First-principles data

At the r²SCAN level, a neutral Zn-on-Al antisite (site 2 of 2) in WZnAl2 (I-4m2) (36-atom cell) shows a D(E) averaged from about 0.4 eV below to about 0.4 eV above E_F of 0.205 states/eV per atom. According to DFT-LDA, Zr3PdNiCuAl3 (P-6) has a D(E) averaged from about 0.4 eV below to about 0.4 eV above E_F of 0.660 states/eV per atom. At the GGA-PBEsol level, an In-on-Pd substitution (In_{Pd}) (4-fold site) in Sn4IrPd3La2 (#21) (1 in 9) shows a D(E) averaged from about 0.4 eV below to about 0.4 eV above E_F of 0.562 states/eV per atom. According to HSE, a Zr-on-Ti substitution (Zr_{Ti}) in Al2CuPt2CrTi2 (#115) (1 in 8) has a D(E) averaged from about 0.4 eV below to about 0.4 eV above E_F of 0.269 states/eV per atom.